With a fit to the RPA's screening (on r2SCAN's bands), we obtain for monoclinic BiAuO2 (P2_1/m) a screening parameter of 1.31 Å⁻¹.